DFT results

Calculations on Mg3La2YAg3 in Amm2 with HSE06 yield a DOS near EF (about ±0.4 eV) of 0.713 states/eV per atom. With B3PW91, we obtain for a neutral Cu interstitial in La3CoGaS7 in P63 (24-atom cell) a calculated largest energy gap near the Fermi level of 1.761 eV, a calculated HOMO-LUMO energy gap ΔEHL of 1.761 eV, a net spin magnetisation per cell of 5 Bohr magnetons and a largest local spin magnetic moment μ_spin of 2.471 Bohr magnetons. With LDA, we obtain for Ni4MnGe6 in I-42m a DOS near EF (about ±0.4 eV) of 0.519 states/eV per atom, a spin polarization near the Fermi level of -15.76 % and a largest local spin magnetic moment μ_spin of 3.572 Bohr magnetons. Calculations on a (100)-oriented Pb3SeTe2 surface in Pmmn (thickness t = 8.9 Å) with PBEsol yield an electron affinity of 3.92 eV. Calculations on Al4GaP2As3 in I-4m2 with r2SCAN yield a V/N of 21.9 Å^3/atom. Calculations on Ag2PbBr4 in C2/m with HSE06 yield a calculated Eg^dir of 3.768 eV. With PBEsol, we obtain for a (010)-oriented Ni5Ti surface in Cmmm (thickness t = 10.5 Å) an electron work function of 4.71 eV. Calculations on AlCuW in P3112 with OFR2 yield a DOS near EF (about ±0.2 eV) of 0.608 states/eV per atom. Calculations on Zr(La) (site 1 of 2) in RuLa3 in Pnma (4.17% Zr-doped) with r2SCAN yield a DOS near EF (about ±0.4 eV) of 1.107 states/eV per atom. With PBEsol, we obtain for Ga substituting for In (next to 3 As and 1 Sb) in InAl2As2Sb in Pm (1 in 4) a substitutional energy of -0.23 eV. With LAK, we obtain for MgSbSe2Br in C2/m (remark: doubtful) an effective mass of electrons of 0.38 m_0. Calculations on a neutral Bi vacancy in Mg2BiO4 in I41/amd (28-atom cell, from the pure elements) with r2SCAN+SOC (remark: doubtful: it includes the strain energy of another functional's geometry) yield an E_form of 6.94 eV. With r2SCAN, we obtain for Cd(Ag) in Ag2CaSe2 in P-3m1 (1-in-12 replacement) a substitutional energy of 0.64 eV. Calculations on a (100)-oriented Cr2ReO6 surface in P42/mnm (thickness t = 6.7 Å) with PBEsol+U yield a largest local spin magnetic moment μ_spin of 3.073 Bohr magnetons. Calculations on the (110) surface of LaAgZn2 in Fm-3m (12.1 Å film) with r2SCAN+SOC yield a DOS near EF (about ±0.2 eV) of 0.537 states/eV per atom. Calculations on neutral V(Bi) (12-fold site) in Bi5Au3Sb in P31m (27 atoms/cell) with PBEsol yield a mean outward displacement of first-shell atoms from the defect site of -0.167 Å and a max. displacement of host atoms of 1.066 Å. Calculations on the (001) surface of FrVTe2 in C2/c (11.3 Å film) with PBEsol yield a largest local spin magnetic moment μ_spin of 1.996 Bohr magnetons. With HSE06, we obtain for a neutral O interstitial in MgZn6O7 in Imm2 (28-atom cell) a calculated largest energy gap near the Fermi level of 2.881 eV and a calculated HOMO-LUMO energy gap ΔEHL of 2.881 eV. Calculations on Y substituting for Gd in GdAl2Si2 in P-3m1 (1 in 6) with HSE06 yield a DOS near EF (about ±0.4 eV) of 0.269 states/eV per atom, a spin polarization near the Fermi level of 7.49 %, a net spin magnetisation per cell of 36.01 Bohr magnetons and a largest local spin magnetic moment μ_spin of 7.141 Bohr magnetons. With r2SCAN, we obtain for Al11Ga4SiP4Sb12 in Cm an a-axis lattice constant of 13.85 Å, a unit cell dimension b of 16.89 Å and a unit-cell parameter c of 10.07 Å. With r2SCAN, we obtain for the (001) surface of YZn3 in Pnma (9.9 Å film) a DOS near EF (about ±0.2 eV) of 0.619 states/eV per atom. Calculations on CrB-type manganese monoboride with PBEsol yield a DOS near EF (about ±0.2 eV) of 0.622 states/eV per atom, a mean carrier speed at the Fermi energy of 2.706 10⁵ m/s, a spin polarization near the Fermi level of 17.98 % and a largest local spin magnetic moment μ_spin of 1.661 Bohr magnetons. Calculations on PbFe2SrBa2O9 in P-3m1 with HSE06 yield a calculated band gap of 0.00 eV. Calculations on Al2RhRu3Ti2 in Pmm2 with r2SCAN yield an a-axis lattice constant of 3.040 Å, a unit cell dimension b of 4.269 Å and a unit-cell parameter c of 8.536 Å.